Simulation summary

luzonite Ga3AlAs4 (space group P-43m), Ni_Al center, ordered alloy, elemental reference states for all atomic chemical potentials | HSE06 hybrid DFT (remark: a hybrid suits this metal reservoir poorly; not checked against measurements) | formation energy (EF = Eg/2): 1.37 eV | lowest-formation-energy charge state at midgap: -1 e | defect formation energy of the 0 charge state for EF at the valence band edge: 1.97 eV | defect formation energy of the -1 charge state for EF at the valence band edge: 2.21 eV | defect formation energy of the -2 charge state for EF at the valence band edge: 3.63 eV